At the LC-ωPBE-D3(BJ)/SMD//B3LYP-D4 level, the aqueous cleavage of the Si-Cl bond of Si(SiH3)3-Cl (a cluster model of silicon after a halogen's etch) by acid hydrolysis with H3O⁺ (4 further explicit waters, etchant at 1 mol/L, associative path) (remark: this method missed its lab check; probably too high, as the hydronium must stay beside the bond) shows a Gibbs energy barrier at 25 °C (largest rise from the reactants or any minimum reached first) of 50.9 kJ/mol and a log10 of the Eyring rate per bond in s⁻¹ (25 °C, 1 mol/L of etchant) of 3.9.